Simulation summary

SnSiGe (Cm) (+0.8% (100) biaxial strain) was studied in r2SCAN, where its strain-induced change in total energy equals 1.504 meV per atom and its average in-plane stress (tensile positive) equals 1.170 GPa.
ordered Sc0.5Al0.5N (I41/amd) (+1.6% equibiaxial strain in (001), other strain components zero) was studied in SevenNet-0 (machine-learned potential), where its strain-induced change in total energy equals 8.223 meV per atom and its average in-plane stress (tensile positive) equals 7.700 GPa.
Within PET-MAD-S 1.6+D3(BJ) (machine-learned potential), Bi3InS3Se3 (R3m) (+2% biaxial strain in the (001) plane, other dimensions held) is found to have a strain-induced change in total energy of 7.043 meV per atom and an average in-plane stress (tensile positive) of 2.057 GPa.
tetragonal SrHfO3 (I4/mcm) (+2.25% axial strain in the [100] direction) was studied in PBE, where its strain-induced change in total energy equals 4.375 meV per atom and its uniaxial stress (+ tensile, − compressive) equals 4.671 GPa.